Relaxed structures from a DFT study of interstitial H in amorphous In-Si oxide (In:Si = 5:1)

They can include metastable forms and reference structures, such as a clean host or a free molecule. Learned potentials proposed many of the starting structures, and made any amorphous part.

A periodic cell (HIn50O95Si10, charge +1), relaxed in r2SCAN:
156
Lattice="12.8257 0 0 0 12.8257 0 0 0 12.8257" pbc="T T T"
O 5.043 0.64 0.059
Si 4.185 1.97 0.176
In 9.963 5.587 0.212
O 8.022 6.365 0.228
O 12.47 3.644 0.282
O 4.504 7.838 0.298
In 3.202 9.696 0.291
In 6.543 4.882 0.452
In 10.308 12.358 0.505
In 12.493 7.978 0.556
In 6.992 11.031 0.707
O 10.781 1.481 0.763
O 2.685 1.723 0.763
O 4.909 3.176 1.096
O 0.403 6.084 1.242
O 10.469 7.63 1.23
O 2.353 11.423 1.183
O 2.947 5.014 1.417
In 8.216 8.015 1.615
O 0.51 0.633 1.908
O 10.356 4.599 2.137
O 0.1 9.265 2.132
In 11.836 2.48 2.183
Si 4.087 4.163 2.163
O 7.618 4.295 2.193
In 0.191 11.391 2.186
O 8.262 10.092 2.272
O 5.723 11.5 2.304
O 3.329 9.277 2.398
O 10.94 11.648 2.359
O 6.337 8.276 2.525
O 5.212 5.303 2.611
H 5.872 12.411 2.599
In 4.496 7.501 2.701
In 2.08 1.671 2.843
Si 8.976 4.9 2.921
O 0.738 3.32 2.965
In 1.345 5.304 2.971
In 3.594 11.328 3.006
O 8.849 6.542 3.06
O 3.567 3.291 3.407
In 10.841 7.356 3.351
O 3.803 0.518 3.501
O 2.659 6.912 3.479
In 1.517 8.769 3.542
In 9.619 10.927 3.72
O 10.77 1.963 3.846
O 1.543 11.095 3.845
O 12.781 6.866 3.852
In 6.623 9.86 3.85
In 6.553 4.568 4.128
O 8.667 4.366 4.429
O 10.253 9.049 4.393
O 4.731 10.405 4.592
O 7.739 11.393 4.655
O 1.732 1.324 4.984
O 4.844 7.424 5.031
In 4.236 1.822 5.103
O 1.638 5.027 5.137
O 7.408 8.311 5.27
Si 11.094 2.304 5.355
O 5.768 3.215 5.405
O 10.524 6.38 5.422
O 12.116 3.588 5.527
O 1.955 8.769 5.556
O 10.125 11.856 5.598
In 1.485 12.219 5.597
In 12.497 5.765 5.683
In 2.801 6.804 5.664
In 1.306 3.123 5.941
O 6.664 5.783 5.918
Si 6.226 7.379 5.893
O 11.851 0.983 6.069
O 9.792 2.747 6.227
In 9.489 8.286 6.168
In 9.322 4.921 6.383
In 4.668 11.315 6.369
O 12.653 11.268 6.369
O 5.116 0.509 6.46
Si 11.387 12.296 6.485
In 8.194 11.753 6.609
O 3.223 2.821 6.704
O 2.728 11.383 7.011
O 0.808 6.818 7.052
In 0.609 9.022 7.078
In 5.825 4.118 7.28
O 8.78 9.851 7.417
O 3.506 6.06 7.46
O 6.082 7.879 7.46
O 11.4 8.714 7.459
O 6.298 11.17 7.632
O 9.168 6.774 7.681
O 7.941 4.096 7.754
O 8.066 0.544 7.919
O 0.637 3.798 7.94
O 10.871 12.239 8.035
In 9.122 2.314 8.132
O 11.069 4.859 8.13
In 5.976 0.557 8.408
In 3.082 1.92 8.54
O 1.248 0.572 8.638
O 11.247 2.224 8.583
O 5.3 2.627 8.725
Si 12.026 3.66 8.734
In 1.775 5.568 8.667
In 6.998 9.536 8.725
In 11.164 6.907 8.793
In 4.54 7.248 8.834
In 10.476 10.223 8.765
O 1.557 9.581 8.879
O 5.754 5.445 9.029
In 7.753 6.133 9.058
In 2.253 11.58 9.104
O 3.971 0.117 9.241
In 12.151 0.435 9.525
O 2.806 3.816 9.551
O 0.218 6.67 9.635
O 5.069 9.067 9.766
O 8.625 10.743 9.918
O 10.43 8.438 9.971
O 12.1 11.126 10.084
O 8.598 2.275 10.155
O 2.953 6.848 10.165
O 7.473 7.961 10.162
O 12.365 3.67 10.336
O 8.849 5.04 10.349
O 6.476 12.711 10.31
In 5.036 3.925 10.439
In 1.289 8.239 10.449
In 8.495 12.813 10.652
O 10.554 0.511 10.969
Si 8.453 3.636 11.046
In 1.613 3.118 11.149
O 2.621 11.565 11.247
In 4.68 12.242 11.235
In 9.038 9.117 11.258
O 0.53 1.357 11.362
O 3.803 2.566 11.527
O 6.922 3.618 11.618
In 5.832 8.495 11.646
Si 11.942 10.606 11.618
O 12.577 9.127 11.653
In 11.266 2.387 11.801
O 1.482 5.06 11.892
O 4.986 5.408 11.945
O 11.736 6.064 12.081
O 10.416 10.472 12.186
O 9.558 3.62 12.254
In 3.158 6.319 12.377
O 5.162 10.492 12.393
O 1.897 8.095 12.509
In 1.516 0.06 12.719
O 7.566 9.144 12.678
O 12.573 11.63 12.726
O 8.304 12.376 12.736
Si 0.092 5.155 12.755

A periodic cell (HIn50O95Si10, charge +1), relaxed in HSE06:
156
Lattice="12.8257 0 0 0 12.8257 0 0 0 12.8257" pbc="T T T"
O 5.1 0.698 0.01
Si 4.198 1.988 0.181
In 9.963 5.562 0.214
O 8.03 6.34 0.239
O 4.525 7.848 0.242
O 12.435 3.665 0.293
In 3.243 9.659 0.318
In 6.549 4.863 0.425
In 10.317 12.347 0.526
In 12.472 7.977 0.565
In 7.006 11.019 0.718
O 10.805 1.46 0.766
O 2.74 1.659 0.81
O 4.912 3.197 1.106
O 0.417 6.102 1.225
O 2.401 11.396 1.164
O 10.468 7.623 1.252
O 2.949 5.019 1.446
In 8.197 7.999 1.604
O 0.537 0.604 1.899
O 10.303 4.622 2.128
O 0.133 9.256 2.122
In 11.87 2.429 2.187
Si 4.082 4.16 2.188
O 7.57 4.316 2.2
In 0.204 11.374 2.171
O 8.258 10.07 2.274
O 5.731 11.518 2.296
O 3.357 9.252 2.413
O 10.951 11.622 2.365
O 6.322 8.271 2.526
H 5.922 12.402 2.624
O 5.175 5.303 2.685
In 4.501 7.485 2.787
In 2.079 1.659 2.864
O 0.75 3.321 2.921
Si 8.933 4.921 2.914
In 1.327 5.308 2.963
In 3.612 11.311 2.999
O 8.816 6.559 3.066
O 3.588 3.24 3.408
In 10.812 7.333 3.36
O 2.636 6.917 3.502
In 1.532 8.78 3.54
O 3.731 0.465 3.63
In 9.63 10.898 3.721
O 10.763 1.983 3.835
O 12.741 6.817 3.834
O 1.558 11.067 3.817
In 6.636 9.844 3.853
In 6.536 4.578 4.148
O 8.636 4.394 4.426
O 10.237 9.024 4.401
O 4.758 10.415 4.587
O 7.758 11.369 4.644
O 1.525 1.31 4.92
In 4.297 1.817 5.114
O 1.628 5.007 5.13
O 4.826 7.417 5.054
Si 11.073 2.317 5.346
O 7.389 8.309 5.285
O 5.76 3.245 5.438
O 10.514 6.38 5.441
O 12.098 3.595 5.518
In 1.501 12.214 5.546
O 1.915 8.754 5.559
O 10.128 11.822 5.604
In 12.486 5.752 5.666
In 2.76 6.793 5.674
In 1.276 3.101 5.919
O 6.65 5.788 5.932
Si 6.211 7.378 5.908
O 11.78 0.999 6.083
O 9.779 2.782 6.215
In 9.481 8.287 6.181
In 4.691 11.349 6.345
O 12.668 11.301 6.343
O 5.225 0.51 6.427
In 9.321 4.931 6.381
Si 11.386 12.296 6.478
In 8.191 11.749 6.594
O 3.154 2.676 6.664
O 0.777 6.807 7.034
O 2.758 11.46 6.985
In 0.603 9.002 7.097
In 5.905 4.118 7.308
O 8.778 9.852 7.421
O 3.462 6.095 7.474
O 6.065 7.879 7.467
O 11.402 8.726 7.471
O 6.304 11.159 7.616
O 9.162 6.781 7.689
O 7.976 4.099 7.761
O 8.068 0.56 7.862
O 0.626 3.815 7.927
O 10.894 12.223 8.033
In 9.139 2.305 8.118
O 11.072 4.879 8.161
In 5.998 0.573 8.397
In 3.071 1.914 8.545
O 11.247 2.237 8.585
O 1.246 0.579 8.7
O 5.296 2.645 8.716
Si 12.026 3.671 8.736
In 1.755 5.576 8.664
In 6.989 9.533 8.701
In 11.168 6.925 8.797
In 4.534 7.238 8.838
In 10.473 10.23 8.765
O 1.564 9.604 8.875
O 5.77 5.453 9.033
In 7.763 6.162 9.08
In 2.275 11.602 9.085
O 3.998 0.138 9.21
In 12.143 0.432 9.528
O 2.792 3.799 9.533
O 0.229 6.714 9.616
O 5.075 9.055 9.75
O 8.641 10.767 9.918
O 10.418 8.449 9.967
O 8.583 2.271 10.129
O 12.086 11.125 10.098
O 2.95 6.842 10.161
O 7.48 7.995 10.151
O 12.376 3.664 10.333
O 6.494 12.717 10.288
In 5.023 3.92 10.435
O 8.823 5.038 10.354
In 1.307 8.257 10.45
In 8.5 12.817 10.678
O 10.554 0.535 10.957
Si 8.448 3.624 11.028
In 1.603 3.128 11.132
In 9.041 9.154 11.247
O 2.652 11.64 11.214
In 4.701 12.272 11.23
O 0.539 1.377 11.405
O 3.769 2.603 11.555
O 6.919 3.606 11.602
In 5.839 8.542 11.624
Si 11.95 10.6 11.626
O 12.581 9.119 11.665
In 11.28 2.383 11.814
O 1.483 5.051 11.906
O 4.971 5.373 11.955
O 11.725 6.065 12.091
O 9.56 3.603 12.226
O 10.429 10.475 12.202
In 3.165 6.325 12.369
O 5.184 10.519 12.387
O 1.926 8.11 12.486
In 1.545 0.05 12.716
O 7.578 9.142 12.67
O 12.599 11.616 12.728
O 8.322 12.355 12.748
Si 0.087 5.16 12.756

A periodic cell (HIn50O95Si10, charge +1), relaxed in r2SCAN:
156
Lattice="12.8257 0 0 0 12.8257 0 0 0 12.8257" pbc="T T T"
O 5.04 0.64 0.048
In 9.928 5.565 0.133
Si 4.178 1.974 0.185
O 7.993 6.347 0.212
O 12.439 3.673 0.286
O 4.562 7.787 0.306
In 3.244 9.697 0.271
In 6.537 4.846 0.443
In 12.469 7.977 0.506
In 10.334 12.361 0.489
O 10.809 1.479 0.79
In 7.006 11.017 0.754
O 2.733 1.687 0.859
O 4.938 3.16 1.096
O 0.441 6.12 1.191
O 10.447 7.639 1.187
O 2.418 11.419 1.161
O 2.949 4.95 1.438
H 5.326 12.573 1.482
In 8.232 8.008 1.578
O 0.527 0.577 1.867
O 10.354 4.586 2.109
O 0.094 9.232 2.097
O 5.566 11.814 2.071
In 11.715 2.631 2.197
Si 4.091 4.105 2.183
O 7.618 4.311 2.197
In 0.197 11.358 2.179
O 8.221 10.106 2.302
O 10.942 11.617 2.333
O 3.356 9.244 2.37
O 6.378 8.232 2.538
In 4.524 7.476 2.599
O 5.187 5.258 2.656
In 1.953 1.686 2.896
O 0.68 3.393 2.926
Si 8.986 4.913 2.909
In 1.338 5.336 2.939
O 8.871 6.551 3.026
In 3.647 11.292 2.975
In 10.845 7.404 3.315
O 3.598 3.154 3.396
O 2.704 6.893 3.436
In 1.53 8.748 3.506
In 9.63 10.975 3.725
O 12.788 6.878 3.795
O 1.551 10.974 3.809
O 10.71 2.004 3.857
In 6.716 9.77 3.906
O 3.429 0.321 3.97
In 6.585 4.631 4.142
O 8.688 4.403 4.427
O 10.239 9.077 4.357
O 4.832 10.395 4.521
O 7.758 11.372 4.679
O 1.187 1.386 4.857
O 4.923 7.362 5.005
In 4.353 1.833 5.104
O 1.639 5.066 5.176
O 7.459 8.279 5.292
Si 11.041 2.35 5.364
O 5.76 3.307 5.427
O 10.518 6.435 5.379
In 1.619 12.307 5.431
O 12.039 3.665 5.525
O 1.907 8.614 5.549
In 12.493 5.817 5.631
In 2.929 6.768 5.579
O 10.17 11.819 5.621
In 1.221 3.129 5.94
Si 6.274 7.362 5.918
O 6.746 5.782 5.973
O 11.723 1.058 6.143
O 9.739 2.804 6.238
In 9.539 8.326 6.172
In 4.747 11.396 6.265
O 12.762 11.381 6.324
O 5.346 0.548 6.394
In 9.364 4.964 6.397
Si 11.435 12.324 6.483
O 3.105 2.596 6.613
In 8.222 11.769 6.623
O 2.803 11.473 6.916
In 0.591 9.12 7.019
O 0.394 6.853 7.242
In 5.972 4.112 7.325
O 11.386 8.876 7.392
O 8.76 9.858 7.424
O 3.378 6.168 7.481
O 6.065 7.904 7.451
O 6.299 11.182 7.627
O 9.222 6.795 7.67
O 8.021 4.128 7.832
O 8.121 0.533 7.965
O 0.626 3.816 7.956
O 10.927 12.231 8.039
In 9.172 2.31 8.155
O 11.037 4.858 8.208
In 6.015 0.553 8.41
In 3.074 1.915 8.536
O 11.263 2.225 8.631
O 1.274 0.6 8.684
O 5.298 2.633 8.702
In 1.726 5.602 8.701
In 11.357 6.966 8.669
In 7.002 9.548 8.723
Si 12.019 3.675 8.766
In 4.559 7.246 8.836
O 1.599 9.604 8.816
In 10.472 10.254 8.766
O 5.795 5.461 9.024
In 2.292 11.599 9.03
In 7.85 6.138 9.089
O 4.007 0.121 9.196
In 12.173 0.426 9.541
O 2.823 3.821 9.525
O 0.274 6.67 9.8
O 5.099 9.059 9.777
O 10.473 8.429 9.906
O 8.632 10.742 9.928
O 12.135 11.132 10.081
O 8.598 2.255 10.164
O 3.003 6.853 10.182
O 7.508 7.961 10.159
O 6.48 12.724 10.323
O 12.384 3.676 10.364
In 5.019 3.922 10.422
In 1.371 8.298 10.432
O 8.821 5.034 10.466
In 8.504 12.799 10.666
O 10.568 0.495 10.994
In 1.612 3.115 11.116
Si 8.432 3.589 11.082
In 9.092 9.094 11.232
O 2.638 11.58 11.204
In 4.687 12.211 11.207
O 0.54 1.361 11.389
O 3.772 2.552 11.54
O 6.891 3.553 11.629
In 5.879 8.479 11.646
O 12.623 9.129 11.625
Si 11.974 10.603 11.607
In 11.283 2.37 11.82
O 1.497 5.038 11.895
O 4.972 5.364 11.948
O 11.72 6.068 12.076
O 10.45 10.451 12.173
O 9.533 3.555 12.295
In 3.163 6.311 12.363
O 5.183 10.462 12.363
O 1.959 8.118 12.486
In 1.529 0.061 12.741
Si 0.091 5.165 12.731
O 7.614 9.151 12.668
O 12.599 11.615 12.723
O 8.321 12.349 12.743

A periodic cell (HIn50O95Si10, charge +1), relaxed in HSE06:
156
Lattice="12.8257 0 0 0 12.8257 0 0 0 12.8257" pbc="T T T"
O 5.058 0.675 0.026
In 9.927 5.529 0.128
Si 4.177 1.991 0.191
O 8.008 6.309 0.233
O 12.383 3.731 0.294
O 4.602 7.772 0.3
In 3.295 9.683 0.287
In 6.537 4.823 0.421
In 12.418 7.992 0.536
In 10.362 12.366 0.512
O 10.857 1.477 0.804
In 7.032 11.005 0.767
O 2.749 1.674 0.871
O 4.93 3.177 1.108
O 2.473 11.402 1.135
O 0.46 6.162 1.157
O 10.438 7.631 1.233
O 2.948 4.966 1.447
H 5.348 12.592 1.432
In 8.221 7.987 1.574
O 0.581 0.522 1.865
O 5.581 11.842 2.03
O 10.293 4.573 2.104
O 0.14 9.232 2.097
In 11.66 2.711 2.201
Si 4.074 4.109 2.198
O 7.568 4.31 2.205
In 0.207 11.344 2.18
O 8.214 10.078 2.308
O 10.948 11.592 2.343
O 3.405 9.251 2.379
In 4.528 7.464 2.602
O 6.383 8.205 2.559
O 5.152 5.255 2.71
In 1.929 1.698 2.893
O 0.662 3.406 2.884
Si 8.932 4.912 2.91
In 1.323 5.351 2.92
O 8.845 6.543 3.032
In 3.676 11.321 2.954
In 10.808 7.372 3.348
O 3.578 3.144 3.394
O 2.689 6.912 3.429
In 1.579 8.783 3.497
In 9.637 10.942 3.729
O 12.74 6.813 3.776
O 1.58 10.979 3.792
O 10.707 2.038 3.859
In 6.721 9.74 3.921
O 3.425 0.323 3.973
In 6.551 4.605 4.157
O 8.647 4.408 4.43
O 10.216 9.049 4.376
O 4.861 10.439 4.506
O 7.779 11.334 4.677
O 1.204 1.398 4.863
O 4.896 7.386 5.024
In 4.337 1.821 5.114
O 1.639 5.068 5.166
O 7.443 8.261 5.314
Si 11.051 2.363 5.365
O 5.741 3.287 5.443
O 10.507 6.42 5.401
In 1.625 12.309 5.41
O 12.062 3.663 5.525
O 1.856 8.592 5.54
In 12.49 5.81 5.625
In 2.91 6.771 5.569
O 10.173 11.804 5.622
In 1.234 3.139 5.947
Si 6.248 7.352 5.927
O 6.689 5.769 5.97
O 11.707 1.057 6.129
O 9.764 2.835 6.245
In 9.527 8.32 6.194
In 4.747 11.405 6.261
O 12.769 11.395 6.291
O 5.339 0.546 6.398
In 9.355 4.966 6.399
Si 11.44 12.321 6.47
O 3.094 2.576 6.623
In 8.224 11.757 6.61
O 2.81 11.5 6.907
In 0.584 9.096 7.037
O 0.356 6.848 7.237
In 5.995 4.087 7.331
O 11.383 8.882 7.4
O 8.757 9.857 7.433
O 3.331 6.21 7.482
O 6.051 7.89 7.459
O 6.301 11.167 7.612
O 9.204 6.788 7.674
O 8.028 4.119 7.819
O 8.107 0.554 7.89
O 0.617 3.837 7.958
O 10.956 12.222 8.031
In 9.179 2.3 8.143
O 11.037 4.872 8.244
In 6.027 0.551 8.401
In 3.08 1.907 8.538
O 11.264 2.233 8.637
O 1.275 0.6 8.723
O 5.306 2.633 8.706
In 1.714 5.607 8.705
In 11.359 6.973 8.678
In 6.991 9.534 8.704
Si 12.017 3.683 8.777
In 4.553 7.224 8.835
O 1.589 9.621 8.82
In 10.475 10.26 8.766
O 5.798 5.451 9.016
In 2.307 11.614 9.023
In 7.841 6.144 9.094
O 4.026 0.132 9.18
In 12.17 0.421 9.545
O 2.816 3.801 9.518
O 0.285 6.702 9.788
O 5.11 9.025 9.773
O 10.473 8.441 9.904
O 8.651 10.765 9.927
O 8.579 2.238 10.14
O 7.52 7.978 10.148
O 12.116 11.127 10.098
O 3.001 6.836 10.172
O 6.497 12.72 10.31
O 12.392 3.669 10.369
In 5.017 3.911 10.418
In 1.383 8.31 10.435
O 8.784 5.017 10.458
In 8.508 12.797 10.703
O 10.572 0.513 10.994
In 1.616 3.12 11.111
Si 8.425 3.567 11.065
In 9.093 9.123 11.215
O 2.662 11.64 11.178
In 4.702 12.235 11.207
O 0.552 1.381 11.423
O 3.763 2.579 11.555
O 6.892 3.53 11.626
In 5.891 8.502 11.638
Si 11.975 10.596 11.62
O 12.639 9.129 11.66
In 11.312 2.362 11.831
O 1.493 5.035 11.898
O 4.969 5.34 11.945
O 11.697 6.096 12.084
O 10.457 10.444 12.193
O 9.542 3.534 12.26
In 3.176 6.319 12.342
O 5.209 10.471 12.349
O 2.033 8.149 12.44
In 1.55 0.05 12.746
Si 0.084 5.196 12.715
O 7.629 9.138 12.664
O 12.603 11.614 12.727
O 8.352 12.335 12.766

A periodic cell (HIn50O95Si10, charge -1), relaxed in r2SCAN:
156
Lattice="12.8257 0 0 0 12.8257 0 0 0 12.8257" pbc="T T T"
Si 4.223 1.955 0.156
In 9.873 5.635 0.194
O 7.958 6.483 0.186
O 12.431 3.652 0.333
O 4.542 7.815 0.271
In 3.269 9.634 0.366
In 6.513 4.942 0.499
In 12.457 7.985 0.524
In 10.247 12.315 0.598
O 10.795 1.435 0.765
O 2.78 1.636 0.846
In 6.875 11.197 0.756
O 4.943 3.138 1.063
O 0.432 6.12 1.206
O 10.413 7.728 1.182
O 2.41 11.404 1.167
O 2.872 4.861 1.428
In 8.192 8.137 1.591
O 0.581 0.636 1.929
O 7.782 4.206 2.002
Si 4.163 4.17 2.123
O 0.16 9.246 2.087
In 11.965 2.319 2.172
O 10.333 5.01 2.218
O 8.329 10.22 2.226
In 0.261 11.366 2.171
O 5.243 5.385 2.276
O 3.375 9.199 2.436
O 5.693 11.426 2.366
O 11.019 11.703 2.423
O 6.339 8.414 2.481
In 4.616 7.419 2.703
In 2.13 1.715 2.915
Si 8.821 5.054 2.881
O 0.739 3.341 3.006
In 1.317 5.319 2.955
In 3.716 11.306 2.987
O 8.625 6.667 3.114
In 10.758 7.234 3.275
O 3.723 3.259 3.411
H 7.474 1.129 3.524
O 2.708 6.847 3.454
In 1.559 8.738 3.517
O 10.66 2.03 3.746
In 9.659 10.903 3.722
O 12.731 6.809 3.817
In 6.595 10.026 3.768
O 1.6 11.004 3.807
O 3.523 0.39 3.963
O 10.316 9.022 4.309
In 7.945 2.499 4.392
O 8.777 4.378 4.379
O 4.704 10.333 4.674
O 7.802 11.436 4.692
O 1.213 1.375 4.837
O 4.949 7.267 4.995
In 4.507 1.937 5.071
O 1.551 5.059 5.209
Si 10.977 2.247 5.297
O 7.429 8.427 5.281
O 6.174 3.134 5.446
O 10.449 6.488 5.391
In 1.662 12.315 5.427
O 11.895 3.574 5.611
In 2.926 6.739 5.571
O 1.898 8.593 5.557
In 12.395 5.777 5.673
O 10.203 11.683 5.651
In 1.184 3.115 5.906
Si 6.29 7.458 5.913
O 11.732 0.965 6.005
O 9.479 2.352 5.989
In 9.527 8.463 6.141
O 6.895 5.964 6.244
In 8.992 5.312 6.269
O 12.811 11.344 6.316
In 4.742 11.403 6.347
O 5.329 0.563 6.407
O 3.153 2.687 6.526
Si 11.467 12.257 6.46
In 8.229 11.796 6.641
In 0.584 9.124 7.024
O 2.784 11.506 6.956
In 6.04 4.197 7.222
O 0.335 6.879 7.236
O 5.911 8.118 7.389
O 11.372 8.94 7.416
O 3.352 6.192 7.485
O 8.753 9.911 7.469
O 8.115 4.133 7.744
O 9.215 6.95 7.721
O 6.316 11.261 7.681
O 0.632 3.87 7.91
O 8.146 0.566 7.988
O 10.983 12.251 8.021
In 9.192 2.366 8.099
O 11.058 4.938 8.218
In 6.029 0.63 8.404
In 3.115 1.997 8.458
O 11.266 2.288 8.45
O 1.262 0.7 8.636
O 5.325 2.725 8.646
Si 12.016 3.728 8.711
In 1.697 5.654 8.703
In 11.322 7.025 8.684
In 6.968 9.59 8.723
In 4.545 7.295 8.821
O 1.569 9.651 8.831
In 10.475 10.305 8.811
O 5.821 5.52 8.986
In 2.245 11.677 9.021
In 7.836 6.234 9.107
O 4 0.197 9.155
In 12.176 0.51 9.509
O 2.817 3.857 9.501
O 0.251 6.734 9.807
O 5.075 9.101 9.793
O 8.661 10.823 9.949
O 10.474 8.495 9.967
O 8.577 2.345 10.121
O 12.148 11.211 10.119
O 2.98 6.892 10.169
O 7.498 8.046 10.161
O 12.377 3.625 10.308
O 6.478 12.776 10.306
In 5.041 3.961 10.405
O 8.824 5.1 10.43
In 1.369 8.342 10.456
In 8.504 0.058 10.644
O 10.561 0.613 10.881
In 1.63 3.122 11.09
Si 8.43 3.667 11.067
O 2.594 11.691 11.148
In 4.663 12.251 11.164
In 9.069 9.178 11.27
O 0.545 1.385 11.407
O 3.773 2.563 11.521
O 6.899 3.651 11.624
Si 11.993 10.672 11.64
In 5.865 8.55 11.664
O 12.628 9.191 11.662
In 11.261 2.404 11.826
O 1.451 5.037 11.884
O 4.939 5.389 11.908
O 11.691 6.051 12.111
O 10.464 10.528 12.203
O 9.552 3.623 12.264
O 5.102 10.521 12.345
In 3.144 6.3 12.39
O 1.928 8.101 12.512
In 1.577 0.067 12.713
O 7.566 9.302 12.658
O 8.296 12.427 12.724
O 5.091 0.637 12.803
Si 0.066 5.153 12.762
O 12.622 11.669 12.765

A periodic cell (HIn50O95Si10, charge -1), relaxed in HSE06:
156
Lattice="12.8257 0 0 0 12.8257 0 0 0 12.8257" pbc="T T T"
Si 4.215 1.976 0.157
In 9.875 5.596 0.207
O 7.979 6.458 0.194
O 4.566 7.832 0.234
O 12.415 3.676 0.334
In 3.309 9.642 0.369
In 6.504 4.943 0.483
In 12.432 8.002 0.577
In 10.256 12.312 0.633
O 10.834 1.418 0.758
O 2.787 1.625 0.849
In 6.913 11.165 0.761
O 4.922 3.16 1.065
O 0.44 6.148 1.184
O 10.421 7.717 1.238
O 2.446 11.405 1.157
O 2.867 4.897 1.438
In 8.187 8.11 1.589
O 0.602 0.628 1.946
O 7.74 4.195 1.986
Si 4.152 4.193 2.125
O 0.212 9.255 2.114
In 11.994 2.311 2.163
O 10.288 4.969 2.205
O 8.342 10.185 2.226
In 0.277 11.373 2.171
O 5.233 5.407 2.263
O 5.724 11.412 2.346
O 3.433 9.223 2.434
O 11.028 11.669 2.434
O 6.346 8.395 2.498
In 4.62 7.416 2.722
In 2.147 1.727 2.915
Si 8.783 5.023 2.867
In 1.3 5.332 2.947
O 0.762 3.341 2.977
In 3.755 11.358 2.964
O 8.605 6.636 3.11
In 10.715 7.193 3.311
O 3.725 3.289 3.414
H 7.511 1.111 3.546
O 2.682 6.884 3.453
In 1.643 8.815 3.518
O 10.716 2.024 3.738
In 9.669 10.86 3.726
O 12.657 6.694 3.807
In 6.591 10.017 3.761
O 1.641 11.045 3.796
O 3.571 0.436 3.91
O 10.292 8.988 4.337
In 7.935 2.476 4.442
O 8.74 4.357 4.368
O 4.716 10.385 4.662
O 7.822 11.387 4.688
O 1.283 1.386 4.866
O 4.917 7.272 5.003
In 4.491 1.95 5.079
O 1.55 5.062 5.206
Si 11.006 2.233 5.288
O 7.411 8.401 5.298
O 10.419 6.468 5.421
In 1.639 12.311 5.44
O 6.168 3.11 5.468
O 11.923 3.555 5.62
In 2.889 6.742 5.566
O 1.852 8.588 5.555
In 12.371 5.748 5.676
O 10.2 11.678 5.651
In 1.207 3.129 5.92
Si 6.263 7.442 5.915
O 11.753 0.944 5.991
O 9.51 2.335 5.972
In 8.93 5.327 6.242
O 6.846 5.94 6.231
In 9.508 8.451 6.165
O 12.804 11.325 6.289
In 4.73 11.425 6.344
O 5.294 0.573 6.423
O 3.162 2.702 6.549
Si 11.469 12.243 6.451
In 8.226 11.779 6.628
In 0.567 9.092 7.047
O 2.783 11.528 6.958
In 6.055 4.169 7.24
O 0.296 6.87 7.222
O 5.892 8.093 7.391
O 11.359 8.938 7.432
O 3.297 6.24 7.488
O 8.743 9.91 7.48
O 8.122 4.104 7.698
O 9.177 6.94 7.723
O 6.31 11.25 7.658
O 8.121 0.588 7.899
O 0.624 3.889 7.914
O 11.011 12.237 8.017
In 9.2 2.355 8.081
O 11.063 4.952 8.262
In 6.039 0.633 8.396
O 11.265 2.297 8.448
In 3.125 1.996 8.467
O 1.264 0.689 8.668
O 5.331 2.729 8.662
Si 12.015 3.733 8.721
In 1.678 5.661 8.709
In 11.307 7.026 8.694
In 6.94 9.571 8.681
In 4.525 7.279 8.821
O 1.549 9.664 8.842
In 10.477 10.309 8.814
O 5.819 5.522 8.981
In 2.261 11.683 9.027
In 7.816 6.259 9.124
O 4.014 0.21 9.154
In 12.177 0.505 9.511
O 2.803 3.844 9.498
O 0.251 6.767 9.787
O 5.074 9.081 9.772
O 10.459 8.502 9.966
O 8.7 10.862 9.952
O 8.546 2.33 10.094
O 7.498 8.082 10.145
O 12.132 11.207 10.147
O 2.965 6.89 10.164
O 12.386 3.609 10.311
O 6.5 12.773 10.287
In 5.036 3.959 10.411
O 8.785 5.078 10.395
In 1.359 8.352 10.467
In 8.512 0.067 10.678
O 10.564 0.649 10.856
Si 8.413 3.65 11.042
In 1.627 3.133 11.094
O 2.627 11.726 11.139
In 4.687 12.283 11.167
In 9.069 9.22 11.254
O 0.564 1.397 11.431
O 3.758 2.588 11.53
O 6.89 3.647 11.617
In 5.868 8.588 11.64
O 12.614 9.177 11.701
Si 11.994 10.665 11.664
In 11.274 2.406 11.829
O 1.447 5.044 11.886
O 4.927 5.38 11.907
O 11.669 6.051 12.119
O 9.55 3.609 12.221
O 10.469 10.537 12.233
O 5.131 10.544 12.329
In 3.149 6.324 12.371
O 1.972 8.143 12.488
In 1.595 0.063 12.71
O 7.58 9.283 12.65
O 8.317 12.417 12.745
O 5.102 0.678 12.782
Si 0.059 5.171 12.755
O 12.648 11.655 12.778
